DFT results

We ran RPBE//r²SCAN+rVV10 on the reaction 1/2 H2(g) → H(surface) on H-covered diamond(100) at 7.9 H atoms/nm², starting from the clean (2×1) symmetric-dimer surface (1.01 nm² cell) (remark: r2SCAN+rVV10 missed its lab check on metals; r2SCAN+rVV10's magnetism here may be an artefact) and found that its coverage-averaged reaction energy, 0 → this coverage is -1.86 eV and its average reaction energy from 4.0 per nm² to this coverage is -1.84 eV. We ran rev-vdW-DF2//r²SCAN+rVV10 on the reaction HfCl3* → HfCl2* + Cl* (further dissociation; following HfCl4 → HfCl3* + Cl*; the grafted Hf is bonded to two O of the surface) on bare monoclinic ZrO2(-111) (1.33 nm² cell) (remark: not checked against measurements) and found that its reaction energy ΔE is 0.60 eV and its ΔEr to the product at the lowest-energy site found is 0.49 eV. We ran r²SCAN with semicore states on a Ga atom (bonded to 4 O at 1.82 to 1.95 Å) in a-In-Ga-O (cation ratio In:Ga = 1:1) (defect-free, quenched sample 1) (remark: such values missed their lab check; a learned potential made the glass) and found that its C_Q (e²qQ/h) of ⁷¹Ga is -27.7 MHz. We ran ωB97X-D3(BJ) on the transition state of the gas-phase reaction Hf(N(CH3)2)3Cp + Si(OH)(NH2)3 → Hf(OSi(NH2)3)(N(CH3)2)3 + CpH (singlet path; second reactant: a molecular model of a silanol on nitride; surface modeled: silicon nitride) (remark: another of the model's groups binds in the highest saddle, which may lie too low) and found that its r(Hf–C) for the bond being broken is 2.84 Å, its order of the breaking hafnium-carbon bond from Mayer analysis is 0.53, its r(H–O) for the bond being broken is 1.25 Å, its order of the breaking hydrogen-oxygen bond from Mayer analysis is 0.37, its d(Hf–O) of the forming bond is 2.19 Å and its Mayer bond order of the incipient Hf···O bond is 0.54.